Computed values

According to HSE06 hybrid DFT, Sr2P2O7 in C2/m has a ΔE_f of -2.85 eV per atom.
According to WC, InGa3Se4Te2 in Cm (remark: doubtful: it includes the strain energy of another functional's geometry) has a ΔE_f of -0.42 eV per atom.
According to PET-OMat-S (machine-learned potential), In8Sn3 in C2/m (remark: doubtful: it relaxed to a cell whose proportions differ from the given one's by over 8%) has a ΔE_f of -0.01 eV per atom.
According to DFT-LDA, LiCu4Zn4 in I4/mmm (remark: doubtful: it includes the strain energy of another functional's geometry) has a ΔE_f of -0.10 eV per atom.
At the optPBE-vdW level, LaFe2Si in R-3m (remark: doubtful: it includes the strain energy of another functional's geometry) shows a ΔE_f of -0.35 eV per atom.
According to DFT (PBEsol), Hf3Ni2Ge4 in C2/m has a ΔE_f of -0.63 eV per atom.
At the OFR2 level, LaCu6Si2 in P4/mmm (remark: doubtful: it includes the strain energy of another functional's geometry) shows a ΔE_f of -0.29 eV per atom.
According to r²SCAN+SOC, MgLaRhSi2 in I-4m2 (remark: doubtful: it includes the strain energy of another functional's geometry) has a ΔE_f of -0.78 eV per atom.